First-principles data

Y$_{2}$Se$_{3}$ (P-3m1, #164), +1.5% shear strain between [1-100] and [0001] by HSE06 → absorption edge at α = 10 μm⁻¹ 2.766 eV, reflectance at 589 nm 27.83 %, 589 nm refractive index 3.233, imaginary refractive index (589 nm) 0.001, 193 nm refractive index 2.079, imaginary refractive index (193 nm) 2.211
LaCuS2 (P63/mmc) by GGA-PBEsol → absorption edge at α = 10 μm⁻¹ 2.632 eV, reflectance at 589 nm 23.41 %, 589 nm refractive index 2.874, imaginary refractive index (589 nm) 0.010, 193 nm refractive index 1.857, imaginary refractive index (193 nm) 1.921
HfGeO$_{4}$ (Cmmm, #65), -1.2% biaxial strain in the (100) plane by r2SCANh → absorption edge at α = 10 μm⁻¹ 6.395 eV, reflectance at 589 nm 11.18 %, 589 nm refractive index 2.004, imaginary refractive index (589 nm) 0.000, 193 nm refractive index 2.479, imaginary refractive index (193 nm) 0.158
O (Cmcm, #63) by HSE06+D3 → absorption edge at α = 10 μm⁻¹ 2.425 eV, reflectance at 589 nm 23.01 %, 589 nm refractive index 2.844, imaginary refractive index (589 nm) 0.008, 193 nm refractive index 0.988, imaginary refractive index (193 nm) 0.000 [experiment: O2 (solid): refractive index = 1.25 (4 K)]
Au$_{2}$HgSiS$_{3}$Se (Cm, #8) by r²SCAN → absorption edge at α = 10 μm⁻¹ 2.335 eV, reflectance at 589 nm 29.85 %, 589 nm refractive index 3.397, 193 nm refractive index 1.949, imaginary refractive index (193 nm) 1.651
trigonal Se, +1.5% shear strain between [11-20] and [0001] by SCAN+rVV10 (remark: doubtful: it relaxed to a cell whose proportions differ from the given one's by over 8%) → absorption edge at α = 10 μm⁻¹ 1.620 eV, reflectance at 589 nm 34.75 %, 589 nm refractive index 3.768, imaginary refractive index (589 nm) 0.604, 193 nm refractive index 1.642, imaginary refractive index (193 nm) 1.269 [experiment: unstrained Se (trigonal, class 32, P3121): refractive index = 2.737 (single crystal, at 1150 nm, in the basal plane)]
Zr$_{4}$Au$_{4}$AlGa$_{3}$ (P-43m, #215), +2% uniaxial strain along [001] by r2SCANh → absorption edge at α = 10 μm⁻¹ 1.453 eV, reflectance at 589 nm 48.19 %, 589 nm refractive index 5.276, imaginary refractive index (589 nm) 1.161, 193 nm refractive index 1.620, imaginary refractive index (193 nm) 2.069
PtTl$_{2}$F$_{6}$ (P-3m1, #164), -1.5% uniaxial strain along [1-100] by r2SCANh → absorption edge at α = 10 μm⁻¹ 3.728 eV, reflectance at 589 nm 10.26 %, 589 nm refractive index 1.943, imaginary refractive index (589 nm) 0.000, 193 nm refractive index 2.546, imaginary refractive index (193 nm) 0.299